CdSnSbAs in Cc, evaluated at temperature T = 600 K; r²SCAN+rVV10; κ_ph: 2.2 W/mK; phonon thermal conductivity of the isotopically pure crystal: 2.2 W/mK; lattice thermal conductivity including grain-boundary scattering (100 nm grains): 1.3 W/mK; lattice thermal diffusivity α_L: 1.7 mm²/s; heat capacity at constant volume (C_v): 1.32 MJ/(m³ K); anharmonic linewidth/frequency (heat-capacity-weighted, %): 4.3
ordered RuSb0.5As1.5 in Pm, evaluated at temperature T = 600 K; r2SCAN; κ_ph: 10 W/mK; phonon thermal conductivity of the isotopically pure crystal: 11 W/mK; lattice thermal conductivity including grain-boundary scattering (100 nm grains): 7.5 W/mK; lattice thermal diffusivity α_L: 4.6 mm²/s; heat capacity at constant volume (C_v): 2.25 MJ/(m³ K); anharmonic linewidth/frequency (heat-capacity-weighted, %): 0.73
calcium hafnium nitride CaHfN2 in R-3m, evaluated at temperature T = 300 K; r2SCAN; κ_L,a: 17 W/mK; lattice thermal conductivity along the b axis: 17 W/mK; lattice thermal conductivity along the c axis: 10 W/mK
manganese iron fluoride Mn2FeF6 in P4_2/mnm, evaluated at temperature T = 300 K; r²SCAN+U; κ_ph: 5.8 W/mK; phonon thermal conductivity of the isotopically pure crystal: 5.8 W/mK; lattice thermal conductivity including grain-boundary scattering (100 nm grains): 4.8 W/mK; lattice thermal diffusivity α_L: 2.1 mm²/s; heat capacity at constant volume (C_v): 2.82 MJ/(m³ K); anharmonic linewidth/frequency (heat-capacity-weighted, %): 3.5